amorphous InGaZnO4 of low density (5.53 g/cm³), Ga atom (neighbours O at 1.83, 1.87 and 1.95 Å; nearest metal Ga at 2.76 Å; 1.83 Å from the defect) with the most spin in its sphere at an O vacancy (charge +1; the missing O was bonded to 3 In and 1 Ga; nearest metals Ga at 1.8 Å, In at 2.3 Å, In at 2.5 Å, In at 2.7 Å and Ga at 3.3 Å) by HSE06 on r2SCAN geometries (remark: a learned potential made the glass; this form is never the stable one in HSE06) -> local s spin magnetization inside the PAW sphere 0.152 electrons, p-orbital spin population in the atom's PAW sphere 0.130 electrons, local d spin magnetization in the PAW sphere 0.001 electrons